First-principles data

LaNiGa [P-6m2, No. 187] was studied in PBEsol+DMFT, where its largest screened d-shell local moment in the paramagnetic phase equals 0.061 μB, its largest equal-time local magnetic moment of any d shell equals 1.014 μB and its quasiparticle mass renormalisation equals 1.159.
Ni<sub>4</sub>Mg<sub>3</sub>In<sub>5</sub> [P-43m, No. 215] was studied in PBEsol+DMFT, where its largest screened d-shell local moment in the paramagnetic phase equals 0.037 μB, its largest equal-time local magnetic moment of any d shell equals 0.913 μB and its quasiparticle mass renormalisation equals 1.134.
L10 VPt (-2% uniaxial strain parallel to [001]) was studied in PBEsol+DMFT, where its largest screened d-shell local moment in the paramagnetic phase equals 0.340 μB, its largest equal-time local magnetic moment of any d shell equals 1.941 μB and its quasiparticle mass renormalisation equals 1.392.
CrRu<sub>3</sub> [Pm-3m, No. 221] was studied in PBEsol+DMFT, where its largest screened d-shell local moment in the paramagnetic phase equals 0.530 μB, its largest equal-time local magnetic moment of any d shell equals 2.160 μB and its quasiparticle mass renormalisation equals 1.336.